DFT results

## monoclinic hafnium(IV) oxide, V_{O}-Sc_{Hf} associate, charge 0, spin 1/2, on the O site with 3 Hf at a mean 2.08 Å, about C1 symmetry, nucleus: Hf with 6 O at 2.04 to 2.22 Å, 3.43 Å from the atom with the most spin
HSE06 hybrid DFT results
net spin on the atom (in its Voronoi cell): 0.210 electrons
net s spin on the atom (in its PAW sphere): 0.003 electrons
net p spin on the atom (in its PAW sphere): 0.006 electrons
net d spin on the atom (in its PAW sphere): 0.094 electrons

## hexagonal La2O3 (space group P-3m1), Sr on La's site next to interstitial H, charge -1, spin 1/2, about Cs symmetry, nucleus: La with 7 O at 2.32 to 2.77 Å, 4.78 Å from the atom with the most spin, mean of 2 alike
PBEsol on HSE06 geometries results
remark: this charge is never the stable one
net spin on the atom (in its Voronoi cell): 0.006 electrons

## ordered Hf0.5Zr0.5O2 (space group Pc), Ti_{Hf}-Al_{Zr} associate, polar orthorhombic phase, Hf and Zr in alternate (001) planes, charge 0, spin 1/2, about C1 symmetry, nucleus: Zr with 7 O at 2.03 to 2.30 Å, 3.69 Å from the atom with the most spin
r2SCAN on HSE06 geometries results
remark: a lower, rearranged state exists
net spin on the atom (in its Voronoi cell): -0.001 electrons

## 3C-SiC (space group F-43m), Ag on Si's site, 3C polytype, charge 0, spin 3/2, about Td symmetry, nucleus: Si with 4 C at 1.88 to 1.89 Å, 5.34 Å from the atom with the most spin, mean of 12 alike
PBEsol on HSE06 geometries results
net spin on the atom (in its Voronoi cell): 0.000 electrons

## zinc-blende GaAs (space group F-43m), N on As's site next to interstitial H, charge 0, spin 1/2, about C3v symmetry, nucleus: Ga with 4 As at 2.44 to 2.45 Å, 3.9 Å from the atom with the most spin, mean of 3 alike
r2SCAN on HSE06 geometries results
net spin on the atom (in its Voronoi cell): 0.025 electrons

## elemental silicon, H_{i}-Ag_{Si} associate, charge 0, spin 1, about C3v symmetry, nucleus: Si with 4 Si at 2.33 to 2.36 Å, 2.33 Å from the atom with the most spin, mean of 6 alike
r2SCAN on HSE06 geometries results
remark: not fully relaxed
net spin on the atom (in its Voronoi cell): 0.029 electrons